{"compound": "ordered Na0.5Li0.5N3", "space_group": "C2/m, #12", "system": "compare: mixture", "method": "PBEsol against the same mixture", "energy in PBEsol above the mixture of its competing phases [meV per atom]": 30}
{"compound": "Pa2Ru2Sn", "space_group": "P4/mbm, #127", "system": "compare: mixture", "method": "PBEsol against the same mixture", "energy in PBEsol above the mixture of its competing phases [meV per atom]": -33}
{"compound": "calcium nitride fluoride (Ca2NF)", "space_group": "I41/amd, #141", "system": "compare: mixture", "method": "PBEsol against the same mixture", "energy in PBEsol above the mixture of its competing phases [meV per atom]": -67}
{"compound": "Pd3Sb", "space_group": "Fm-3m, #225", "system": "compare: mixture", "method": "PBEsol against the same mixture", "energy in PBEsol above the mixture of its competing phases [meV per atom]": 56}
{"compound": "Mg3B4O9", "space_group": "C2/c, #15", "system": "compare: mixture", "method": "PBEsol against the same mixture", "energy in PBEsol above the mixture of its competing phases [meV per atom]": 55}
{"compound": "Ba3CeNiO6", "space_group": "R-3c, #167", "system": "compare: mixture", "method": "PBEsol against the same mixture", "energy in PBEsol above the mixture of its competing phases [meV per atom]": 66}
{"compound": "LaIrAs", "space_group": "I41md, #109", "system": "compare: mixture", "method": "PBEsol against the same mixture", "energy in PBEsol above the mixture of its competing phases [meV per atom]": 18}
{"compound": "LaMgAl", "space_group": "Imma, #74", "system": "compare: mixture", "method": "PBEsol against the same mixture", "energy in PBEsol above the mixture of its competing phases [meV per atom]": 12}